Simulation summary

| crystal | space group | case | functional | result |
|---|---|---|---|---|
| (100) NiP2Y surface | I-4m2, #119 | 7.5 Å slab | DFT-HSE06 | density of states within about 0.2 eV of the Fermi level 0.400 states/eV per atom |
| Hf2AlSi2 | Immm | - | DFT-r2SCAN | density of states within about 0.2 eV of the Fermi level 0.388 states/eV per atom |
| Ni2YZn4 | - | (100) thin film, thickness: approx. 10 Å, indexing: ordered cell, substitution: Mg for outermost Zn | DFT-PBEsol | density of states within about 0.2 eV of the Fermi level 0.700 states/eV per atom |
| ruthenium diboride | - | (100) thin film, ~10 Å thick | TASK | density of states within about 0.2 eV of the Fermi level 0.236 states/eV per atom |
| MnAu2Ga | Fm-3m | (110) surface, 6.7 Å film | DFT (LDA) | density of states within about 0.2 eV of the Fermi level 0.489 states/eV per atom; spin polarisation near the Fermi level -25.68 %; largest spin moment on one atom 3.948 μB |
| HfTiMoCo | F-43m | (110) surface, 8.8 Å film | DFT-r2SCAN | density of states within about 0.2 eV of the Fermi level 1.051 states/eV per atom |
| Fe2Pt2Ni3 | C2/m | (100) surface, 4.1 Å film | DFT-PBEsol | density of states within about 0.2 eV of the Fermi level 1.276 states/eV per atom; spin polarisation near the Fermi level -66.99 %; largest spin moment on one atom 2.991 μB |
| Ge5Si3C2 | Imm2 | (010) surface, 7.3 Å film | r²SCAN+SOC | density of states within about 0.2 eV of the Fermi level 0.180 states/eV per atom |